Computed values

We ran GGA-PBEsol on Ni3P (space group R3) and found that its total magnetic moment per atom is 0.00 μB per atom. We ran r2SCAN+rVV10 on Br3Cl3Li4O6 (space group Pm) and found that its total magnetic moment per atom is 0.00 μB per atom. We ran r2SCAN+rVV10 on Br5In4Rb (space group P4/mmm) and found that its total magnetic moment per atom is 0.00 μB per atom. When Cl2PRbS2 (space group C2/c) is calculated with r2SCAN+rVV10, the total magnetic moment per atom is 0.00 μB per atom.